elementary step cyclo[CCHCHCHCH]_ads → cyclo[CCCHCHCH]_ads + H_ads at the Si-terminated TaSi$_{2}$(10-12) surface by optB88-vdW//rev-vdW-DF2 (remark: the same calculation in rev-vdW-DF2 missed its lab check) -> activation energy (E$_{a}$) relative to the adsorbed reactant state 1.01 eV
transition state of the gas-phase reaction Hf(CH3)2Cp2 + SiH(OSiH3)3 → Hf(Si(OSiH3)3)(CH3)2Cp + CpH, singlet path; second reactant: a molecular model of a hydride; surface modeled: silica by ωB97X-D3(BJ) -> distance between the H and C atoms of the bond being made 1.17 Å, Mayer bond order of the developing hydrogen–carbon bond 0.73
rock salt-type GaN:Mg,Hf (25% Mg, 25% Hf, relative to all cations), zero external stress, random alloy modelled by one Ga$_{24}$Mg$_{12}$Hf$_{12}$N$_{48}$ SQS by r2SCAN+rVV10 -> effective coordination number of gallium 5.8, average bond length of Ga 2.135 Å, effective coordination number of hafnium 5.9, average bond length of Hf 2.175 Å, effective coordination number of magnesium 5.9, average bond length of Mg 2.212 Å
atomic B on the Pt(111) surface, 2.1 B atoms/nm², most stable site by rev-vdW-DF2 -> vertical position of B above the clean surface's outermost atoms 1.10 Å, closest boron–platinum contact distance 1.98 Å, net Bader charge of B 0.81 e